Formula & Symmetry & System & Method & Remark & Result \\
\hline
tetragonal Sr$_2$CuO$_2$ClBr & I4mm & (100) face, 5.9 Å film & GGA-PBEsol & - & electron work function 4.50 eV \\
La4Ni3Pb4 & R3 & neutral Ni-on-Pb antisite (7-fold site), 33-atom cell, from the pure elements & HSE & doubtful: it includes the strain energy of another functional's geometry & defect formation energy -0.33 eV \\
monoclinic La$_6$CN$_2$O$_3$ & C2/m & neutral La monovacancy (next to 3 N and 3 O), 36-atom cell, from the pure elements & GGA-PBEsol & - & defect formation energy 3.20 eV \\
tetragonal PdCuIn$_4$ & I422 & - & HSE & doubtful: it includes the strain energy of another functional's geometry & formation energy per atom -0.30 eV atom⁻¹ \\
orthorhombic LaLu$_2$AlO$_6$ & Pmn2$_1$ & (010) face, 11.1 Å film & r²SCAN & - & surface energy σ 0.87 J/m² \\
hexagonal AuCu$_3$ & P6$_3$/mmc & Ag replacing Cu, 1 in 18 & HSE & - & ΔE$_{sub}$ 0.30 eV \\
orthorhombic Cr$_3$C$_2$ & Cmcm & - & r²SCAN & - & electronic density of states near the Fermi level (within about 0.4 eV) 0.738 states/eV per atom \\
PtAu4Ag4 & I4/mmm & (110) surface, 12.1 Å film & r2SCAN+D3(BJ)-ATM & - & electron work function 4.73 eV \\
BaMnAs2O8 & C2/m & - & HSE & not the ground state & shortest interatomic distance d$_{min}$ 1.656 Å \\
orthorhombic Ca$_3$SiO & Imma & Cr replacing Ca (10-fold site), 16.7% Cr & HSE & - & theoretical HOMO-LUMO energy gap ΔE$_{HL}$ 0.000 eV; net spin magnetization integrated over the cell 4 μ_B; maximum atom-resolved spin moment 3.437 μ_B \\
tetragonal PdGaAl & I4mm & (100) face, 10.0 Å film & HSE & doubtful: it includes the strain energy of another functional's geometry & surface energy σ 1.08 J/m² \\
trigonal Ga$_3$Al$_2$BAs$_6$ & P3m1 & Si replacing Al (site 1 of 2), 1 in 6 & r²SCAN & - & ΔE$_{sub}$ 2.03 eV \\